First-principles data

wurtzite ZnO with Cd on 25% of the cation sites, (0001) film at +2% biaxial strain, one quasi-random Zn36Cd12O48 cell, single domain | DFT-LDA (remark: the same calculation in r2SCAN+rVV10 missed its lab check; the gap is narrow, which makes responses unsure) | piezoelectric constant d33,f of a clamped film (along its normal): 10.88 pm/V
Ti-alloyed polar Pca2₁ Hf₀.₅Zr₀.₅O₂ with Ti on 6.25% of cation sites, one Hf₁₅Zr₁₅Ti₂O₆₄ quasi-random supercell as a single-domain (111) film, equibiaxial strain of 0%, Voigt axes set with 1 on the long axis and 3 on the polarization vector counted from the fluorite structure | r2SCAN meta-GGA (remark: not checked against measurements) | piezoelectric constant d33,f of a clamped film (along its normal): -2.71 pm/V
polar orthorhombic (Pca21) ZrO₂ with Be on 3.12% of the cation sites and compensating vacancies on 1.56% of the O sites, one Zr₃₁BeO₆₃ quasi-random supercell as a single-domain (111) film, equibiaxial strain of +2%, Voigt axes set with 1 on the long axis and 3 on the polarization vector counted from the fluorite structure | DFT-LDA (remark: not checked against measurements) | piezoelectric constant d33,f of a clamped film (along its normal): 2.10 pm/V
zinc- and silicon-codoped wurtzite AlN, with 8.33% and 8.33% of cation sites occupied, respectively, (0001) film, 0% biaxial strain, one Al₄₀Zn₄Si₄N₄₈ SQS, single-domain | r2SCAN+rVV10 (remark: this method missed its lab check) | piezoelectric constant d33,f of a clamped film (along its normal): 3.67 pm/V
polar orthorhombic (Pca21) Hf0.5Zr0.5O2 with Sr on 6.25% of the cation sites and compensating vacancies on 3.12% of the O sites, (111) film at 0% biaxial strain, one quasi-random Hf15Zr15Sr2O62 cell, single domain, axis 1 the long one and 3 along the polarization as counted from fluorite | r2SCAN+rVV10 (remark: not checked against measurements) | piezoelectric constant d33,f of a clamped film (along its normal): -3.60 pm/V
polar orthorhombic (Pca21) Hf0.5Zr0.5O2 with Mg on 3.12% of the cation sites and compensating vacancies on 1.56% of the O sites, (111) film at +3% biaxial strain, one quasi-random Zr16Hf15MgO63 cell, single domain, axis 1 the long one and 3 along the polarization as counted from fluorite | DFT-LDA (remark: not checked against measurements) | piezoelectric constant d33,f of a clamped film (along its normal): 4.28 pm/V
wurtzite ZnO with 33.3% Mg on the cation sublattice, (0001) film, -2% biaxial strain, one Zn₃₂Mg₁₆O₄₈ SQS, single-domain | r2SCAN meta-GGA (remark: the same calculation in r2SCAN+rVV10 missed its lab check) | piezoelectric constant d33,f of a clamped film (along its normal): 4.58 pm/V
wurtzite Al₀.₇₅Sc₀.₂₅N with 16.7% La on the cation sublattice, (0001) film, -1% biaxial strain, one Al₂₈Sc₁₂La₈N₄₈ SQS, single-domain | r2SCAN+rVV10 (remark: this method missed its lab check) | piezoelectric constant d33,f of a clamped film (along its normal): 7.42 pm/V